With LAK on r2SCAN geometries, we obtain for cubic SrTiO3 (Pm-3m) with Ce on 6.25% of the Ti sites (1.0×10²¹ cm⁻³) (periodic array of neutral dopants, at the undoped r2SCAN lattice, no spin-orbit coupling) (remark: the same calculation in HSE06 missed its lab check; forms that distort the whole host were lower) a calculated bandgap shift upon doping, measured between the host-like band edges of 0.097 eV.
With TASK on r2SCAN geometries, we obtain for rutile GeO2 (P42/mnm) with Mo on 4.17% of the Ge sites (1.5×10²¹ cm⁻³) (periodic array of neutral dopants, at the undoped r2SCAN lattice, no spin-orbit coupling) (remark: not checked against measurements; other states lie between the host-like edges) a calculated bandgap shift upon doping, measured between the host-like band edges of 0.209 eV.
Calculations on Zn-site-doped ZnO (P63mc, [Mn]/([Mn]+[Zn]) = 2.78%, N_Mn = 1.2×10²¹ cm⁻³) (periodic array of neutral dopants, at the undoped r2SCAN lattice, no spin-orbit coupling) with LAK on r2SCAN geometries (remark: not checked against measurements; other states lie between the host-like edges) yield a calculated bandgap shift upon doping, measured between the host-like band edges of 0.087 eV.
With r2SCAN, we obtain for F-43m InAs containing 5.6×10²⁰ cm⁻³ of Al_In defects (3.12% of In sites) (periodic array of neutral dopants, at the undoped r2SCAN+rVV10 lattice, no spin-orbit coupling) (remark: the same calculation in HSE06 missed its lab check) a calculated bandgap shift upon doping, measured between the host-like band edges of 0.032 eV.
Calculations on heavily beryllium-doped GaAlAs2 (P-4m2) with 12.5% gallium-site substitution (1.4×10²¹ cm⁻³) (ordered alloy, periodic array of neutral dopants, at the undoped r2SCAN lattice, no spin-orbit coupling) with TASK on r2SCAN geometries (remark: the same calculation in HSE06 missed its lab check) yield a calculated bandgap shift upon doping, measured between the host-like band edges of 0.073 eV.
With r2SCAN, we obtain for diamond (Fd-3m structure) in which antimony substitutes for 0.781% of the carbon atoms (1.4×10²¹ impurities per cubic centimeter) (periodic array of neutral dopants, at the undoped r2SCAN lattice, no spin-orbit coupling) (remark: the same calculation in HSE06 missed its lab check) a calculated bandgap shift upon doping, measured between the host-like band edges of -0.182 eV.
With LAK on r2SCAN geometries, we obtain for F-43m GaSb containing 2.7×10²⁰ cm⁻³ of Si_Sb defects (1.56% of Sb sites) (periodic array of neutral dopants, at the undoped r2SCAN+rVV10 lattice, no spin-orbit coupling) (remark: the same calculation in HSE06 missed its lab check) a calculated bandgap shift upon doping, measured between the host-like band edges of -0.005 eV.
Calculations on WS2 (2H polytype, P63/mmc) containing 7.7×10²⁰ Hf atoms per cm³ on 4.17% of its W lattice sites (bulk layered crystal, periodic array of neutral dopants, at the undoped r2SCAN+rVV10 lattice, no spin-orbit coupling) with TASK on r2SCAN+rVV10 geometries (remark: not checked against measurements; its carriers just fill a band of the ordered array, and might be free in a random alloy) yield a calculated bandgap shift upon doping, measured between the host-like band edges of -0.116 eV.
With LAK on r2SCAN geometries, we obtain for GaAlAs2:Zn (P-4m2, [Zn] = 3.4×10²⁰ cm⁻³, 3.12% of Ga sites) (ordered alloy, periodic array of neutral dopants, at the undoped r2SCAN lattice, no spin-orbit coupling) (remark: the same calculation in HSE06 missed its lab check) a calculated bandgap shift upon doping, measured between the host-like band edges of -0.023 eV.
With HSE06 on r2SCAN geometries, we obtain for GaP (F-43m) with Be on 3.12% of the Ga sites (7.7×10²⁰ cm⁻³) (periodic array of neutral dopants, at the undoped r2SCAN lattice, no spin-orbit coupling) (remark: this method missed its lab check) a calculated bandgap shift upon doping, measured between the host-like band edges of -0.023 eV.
Calculations on Si-doped BAs (F-43m, 3.12% of As sites substituted, 1.1×10²¹ cm⁻³) (periodic array of neutral dopants, at the undoped r2SCAN lattice, no spin-orbit coupling) with r2SCAN (remark: the same calculation in HSE06 missed its lab check) yield a calculated bandgap shift upon doping, measured between the host-like band edges of -0.049 eV.
Calculations on Tl-doped GaAs (F-43m, 6.25% of Ga sites substituted, 1.4×10²¹ cm⁻³) (periodic array of neutral dopants, at the undoped r2SCAN lattice, no spin-orbit coupling) with TASK on r2SCAN geometries (remark: the same calculation in HSE06 missed its lab check) yield a calculated bandgap shift upon doping, measured between the host-like band edges of -0.107 eV.
With r2SCAN, we obtain for InAlP2 (P-4m2) with Cd on 12.5% of the Al sites (1.4×10²¹ cm⁻³) (ordered alloy, periodic array of neutral dopants, at the undoped r2SCAN lattice, no spin-orbit coupling) (remark: the same calculation in HSE06 missed its lab check) a calculated bandgap shift upon doping, measured between the host-like band edges of -0.009 eV.
With TASK on r2SCAN geometries, we obtain for cubic BN (F-43m) with a 1.56% Si fraction on the N sublattice (1.3×10²¹ cm⁻³) (periodic array of neutral dopants, at the undoped r2SCAN lattice, site symmetry 3m, no spin-orbit coupling) (remark: not checked against measurements; another form is close in energy, and other methods may prefer it; other states lie between the host-like edges) a calculated bandgap shift upon doping, measured between the host-like band edges of 0.172 eV.
Calculations on F-43m AlSb containing 5.4×10²⁰ cm⁻³ of Si_Sb defects (3.12% of Sb sites) (periodic array of neutral dopants, at the undoped r2SCAN+rVV10 lattice, no spin-orbit coupling) with TASK on r2SCAN geometries (remark: the same calculation in HSE06 missed its lab check) yield a calculated bandgap shift upon doping, measured between the host-like band edges of -0.038 eV.
With HSE06 on r2SCAN geometries, we obtain for Ge-doped AlAs (F-43m, 6.25% of As sites substituted, 1.4×10²¹ cm⁻³) (periodic array of neutral dopants, at the undoped r2SCAN lattice, no spin-orbit coupling) (remark: this method missed its lab check) a calculated bandgap shift upon doping, measured between the host-like band edges of -0.230 eV.